First-principles data

1. tetragonal Pd1 Ta3 Zn2 (P4/mmm): GGA-PBEsol volume 16 Å³/atom
2. hexagonal Ga2 Mg1 (P6/mmm): GGA-PBEsol bulk modulus 56 GPa
3. CuAlO2 (C2/m): GGA-PBEsol elastic constant C44 38.30 GPa, Poisson's ratio (Hill average) 0.304, longitudinal speed of sound in a polycrystal 7.552 km/s, transverse speed of sound in a polycrystal 4.011 km/s, elastic Debye temperature 620.9 K
4. rhombohedral O3 Ti1 (R$\bar{3}$c), keeping the IrO$_3$ lattice: r²SCAN spin polarisation near the Fermi level -99.99 %